Within r2SCAN+rVV10, a Cl atom (in Cl4W; bonded to W; one of 4 alike) of the adsorbed product of the step O-H* + O-WCl5* → (O)2WCl4* + HCl (earlier: WCl6 binds at O-H and loses Cl as HCl) on a-SiO2 with OH coverage of 4.1 nm⁻² (adsorbed at an areal density of 0.69/nm²) (remark: one small patch, and a learned potential made the glass; the surface is metastable, as it has a lower form; the product may have lower forms) is found to have a bond length Cl-W of 2.30 Å and a height above the adsorbate-free surface's top heavy atom of 2.1 Å.